When Sr2SnZrO6 (space group Fm-3m) is calculated with HSE06@PBE, the calculated E_g (direct) is 5.939 eV.
We ran WC on SnCs2I6 double perovskite (+1% biaxial strain in the (110) plane) and found that its calculated E_g (direct) is 0.219 eV.
We ran HSE06@PBE on Zn2SSe (space group P3m1) (+1% uniaxial strain along [0001], other dimensions held) and found that its calculated E_g (direct) is 2.417 eV.
When orthorhombic TaPb2ScO6 (space group Amm2) (+2% biaxial strain in the (001) plane, other dimensions held) is calculated with PBEsol, the calculated E_g (direct) is 2.906 eV.
When B (amorphous) is measured, the smallest direct gap is 2.08 eV (298 K, onset of direct absorption, tentative assignment, 0.37 um film, optical absorption). We ran HSE06 on α-B (space group R-3m) and found that its calculated E_g (direct) is 2.504 eV.
When unstrained BaF2 (fluorite, Fm-3m) is measured, the smallest direct gap is 11.0 eV (single crystal, Γ15-Γ1 interband transition, above exciton peak, reflection spectra). We ran BLYP on cubic BaF2 (space group Fm-3m) (on the lattice of SrF2) and found that its calculated E_g (direct) is 7.629 eV.
When trigonal GaInPAs (space group P3m1) is calculated with r²SCANh, the calculated E_g (direct) is 0.752 eV.
We ran HSE06@PBE on rhombohedral WIn6O12 (space group R-3) (+1.5% biaxial strain in the (0001) plane) and found that its calculated E_g (direct) is 3.667 eV.